DFT results

monoclinic HfO2 in P21/c, interstitial Ti, net spin 1 μB at charge +1 and 0 μB at charge 0 by DD-r²SCAN (remark: the spin is unsure) => ΔQ in the one-dimensional configuration coordinate diagram (+1/0) 3.00 amu^½ Å, largest atomic displacement between the +1 and 0 charge states 0.19 angstrom
4H-SiC in P63mc, vacancy of Si, on the quasi-cubic site of Si, net spin 2 μB at charge -2 and 1 μB at charge -3 by HISS => ΔQ in the one-dimensional configuration coordinate diagram (-2/-3) 0.77 amu^½ Å, largest atomic displacement between the -2 and -3 charge states 0.08 angstrom
α-quartz O2Si in P3_221, C_Si center, μ_tot(q = +1) = 1 μB, μ_tot(q = 0) = 0 μB by HSE => ΔQ in the one-dimensional configuration coordinate diagram (+1/0) 5.98 amu^½ Å, largest atomic displacement between the +1 and 0 charge states 0.76 angstrom
InP, V_In center, M_tot = 1 μ_B at q = 0, M_tot = 2 μ_B at q = -1, metastable state at q = 0 by HSE (remark: the same atoms are lower as another defect; may be a broken-symmetry spin state; the spin is unsure) => ΔQ in the one-dimensional configuration coordinate diagram (0/-1) 4.91 amu^½ Å, largest atomic displacement between the 0 and -1 charge states 0.47 angstrom
Si, Zn_i center, μ_tot(q = +1) = 1 μB, μ_tot(q = 0) = 0 μB by r²SCAN => ΔQ in the one-dimensional configuration coordinate diagram (+1/0) 0.26 amu^½ Å, largest atomic displacement between the +1 and 0 charge states 0.01 angstrom
InGaZnO4 in P2/m, Hg on Ga's site, with its cations ordered, net spin 0 μB at charge +1 and 1 μB at charge 0 by HSE => ΔQ in the one-dimensional configuration coordinate diagram (+1/0) 1.66 amu^½ Å, largest atomic displacement between the +1 and 0 charge states 0.14 angstrom
beta-Ga2O3, Ag_Ga center, at the Ga site with 6 O neighbors (average distance 2.00 Å), spin moment 1 μB in the -1 charge state and 0 μB in the -2 charge state by DD-r²SCAN => ΔQ in the one-dimensional configuration coordinate diagram (-1/-2) 3.63 amu^½ Å, largest atomic displacement between the -1 and -2 charge states 0.30 angstrom
alpha-Al2O3 in R-3c, Pd_Al center, μ_tot(q = -2) = 1 μB, μ_tot(q = -3) = 0 μB by r²SCAN => ΔQ in the one-dimensional configuration coordinate diagram (-2/-3) 6.26 amu^½ Å, largest atomic displacement between the -2 and -3 charge states 0.58 angstrom
GaN, V_N–In_Ga, μ_tot(q = +1) = 0 μB, μ_tot(q = 0) = 1 μB by DD-r²SCAN => ΔQ in the one-dimensional configuration coordinate diagram (+1/0) 2.63 amu^½ Å, largest atomic displacement between the +1 and 0 charge states 0.15 angstrom